Simulation summary

Compound	Case	Functional	Remark	⁷¹Ga quadrupolar coupling constant C_Q [MHz]	Electric field gradient asymmetry parameter
amorphous InGaZnO4 cooled from the melt at 3 K/ps	Ga atom (bonded to 5 O; 2.93 Å from the defect) at an O vacancy holding one H (charge -1; as H on metal; the missing O was bonded to 2 Ga and 1 Zn; nearest metals Ga at 1.6 Å, Zn at 1.7 Å, Ga at 2.1 Å, Ga at 3.1 Å and Zn at 3.5 Å)	r²SCAN	such values missed their lab check; a learned potential made the glass; it may ionize in a larger cell; metals trap two of the electrons, and in HSE06 such forms are almost never as stable as charge +1	-18.8	0.51